Task: estimate the PBEsol on r²SCAN+rVV10 geometries result for a shorted capacitor of wurtzite AlN (0001) between O-ended IrO2(101) electrodes (8 cation planes thick, rutile IrO2 strained to fit the film, single domain) (remark: the same calculation in HSE06 missed its lab check; an electrode reconstructed; an interface reacted).
Answer: electron barrier (interface that the polarization points away from) 2.84 eV, electron barrier (interface that the polarization points toward) 2.51 eV, hole barrier (interface that the polarization points away from) 1.37 eV and hole barrier (interface that the polarization points toward) 1.69 eV

Q: What does r²SCAN give for a Ga atom (neighbours O at 1.88, 1.93, 2.00 and 2.16 Å; H at 1.55 Å; nearest metal Ga at 2.83 Å; 1.55 Å from the defect) at an O vacancy holding two H (charge +2; as one H on metal and a hydroxyl; the missing O was bonded to 3 Ga; nearest metals Ga at 2.0 Å, Ga at 2.2 Å, Ga at 2.6 Å, Ga at 3.2 Å and Ga at 3.4 Å) in a-InGaO (In:Ga = 1:5) (remark: such values missed their lab check; a learned potential made the glass)?
A: The quadrupole coupling C_Q of ⁷¹Ga is -39.5 MHz and the field-gradient asymmetry η is 0.31.

Q: What does harmonic transition-state theory on RPBE//rev-vdW-DF2 give for the elementary reaction TiBr4* → TiBr3* + Br* on the Si-terminated (111) surface of C54-phase TiSi2 at a preadsorbed Cl coverage of 10.3 nm⁻² (1.36 nm² cell) (remark: the layer has a lower arrangement that the search missed; the saddle has no imaginary mode on a rigid slab; the surface itself rearranges; counts from the reactant's rearranged layer; the top may be too high, as its layer is in a higher form than the reactant's; may include a further rebuilding of the surface; may be too fast, as any rise to the separated fragments isn't counted)?
A: The log10 of the reaction probability per collision from the gas (300 °C, if the layer doesn't block it) is -23.6.

Task: estimate the r²SCAN-D4//ωB97X-D3(BJ) result for the gas-phase dissociation GaCl(NEtMe) → GaCl + NEtMe (remark: not checked against measurements).
Answer: bond dissociation energy at 0 K 0.84 eV